Zr₀.₃₉Hf₀.₃₅Al₀.₂₆O₁.₈₇ glass
functional: r²SCAN with HSE06's shift
remark: a learned potential made the glass
calculated Tauc-plot optical bandgap: 5.296 eV
refractive index at 633 nm: 2.048